Simulation summary

tetragonal Rb2Sr2GeNb2O10 (space group I4/mmm) / r2SCAN / average volume per atom: 14 Å³ per atom
monoclinic Ni9Au2O13 (space group Cm) / r2SCAN / average volume per atom: 11 Å³ per atom
triclinic La7PmBi7IO32 (space group P1) / PBEsol / average volume per atom: 15 Å³ per atom
monoclinic Li2Ba2SrCaSi2N6 (space group Cc) / r2SCAN / average volume per atom: 16 Å³ per atom